compound; space group; functional; E_f [eV per atom]
cubic Rb₂LaReO₆; Fm3̄m, No. 225; DFT-PBE; -2.20
cubic double perovskite Ba₂GdRuO₆; -; DFT (r2SCAN); -2.70